{"compound": "Rh2Pd13", "space_group": "P-1", "system": "(100) surface, 9.0 Å film", "method": "DFT (PBEsol)", "net magnetic moment [μB/atom]": 0.2}
{"compound": "L12 Fe3Al", "method": "r2SCAN+rVV10", "net magnetic moment [μB/atom]": 1.8, "observed": "Fe3Al (Fm-3m): saturation moment per atom 1.3 μB"}
{"compound": "trigonal Cr1 K1 S2", "space_group": "#164", "system": "(11-20) slab, d_slab = 7.2 Å", "method": "DFT (PBEsol)", "net magnetic moment [μB/atom]": 0.8}
{"compound": "monoclinic Co8 Ni2 Pt1", "space_group": "#12", "method": "hybrid DFT (HSE06)", "remark": "doubtful: the cells may be in different spin or electronic states, so their differences needn't come from the stated change", "net magnetic moment [μB/atom]": 1.6}
{"compound": "Co4PtNi", "space_group": "Pmm2", "system": "(110) surface, 8.2 Å film", "method": "DFT (LDA)", "net magnetic moment [μB/atom]": 1.3}
{"compound": "AlB2-type CrB2", "space_group": "#191", "system": "(10-11) slab, d_slab = 7.7 Å", "method": "DFT (r2SCAN)", "net magnetic moment [μB/atom]": 0.2}
{"compound": "rhombohedral Co1 Cu2 Ni1", "space_group": "#166", "system": "(11-20) slab, d_slab = 6.2 Å", "method": "DFT (r2SCAN)", "net magnetic moment [μB/atom]": 0.6}
{"compound": "monoclinic Co2 Fe1 Pd4 Pt2", "space_group": "#12", "method": "DFT (PBEsol)", "net magnetic moment [μB/atom]": 1.0}
{"compound": "tetragonal Fe2 Ga1 In1 Ru4", "space_group": "#123", "method": "TM", "net magnetic moment [μB/atom]": 0.8}
{"compound": "tetragonal Fe4 Ni5 Pt4", "space_group": "#87", "method": "DFT (r2SCAN)", "net magnetic moment [μB/atom]": 1.4}
{"compound": "Fe2Pt", "system": "(001) film, about 11 Å thick, with Cu for the outermost Fe", "method": "hybrid DFT (HSE06)", "net magnetic moment [μB/atom]": 1.7}
{"compound": "NaRuBi2O6", "space_group": "P21/c", "system": "(001) surface, 16.0 Å film", "method": "DFT (r2SCAN)", "remark": "not the ground state; doubtful: two programs disagree under PBEsol", "net magnetic moment [μB/atom]": 0.3}